{"formula": "Y2Rh5B2Sb", "sg": "P4/mbm, #127", "xc": "r2SCAN", "imaginary part of the interband dielectric function at 3 eV": 14, "imaginary part of the interband dielectric function at 5 eV": 11}
{"formula": "Cu2Zn4Al", "sg": "Cmmm, #65", "xc": "r2SCAN", "imaginary part of the interband dielectric function at 3 eV": 15, "imaginary part of the interband dielectric function at 5 eV": 4.7}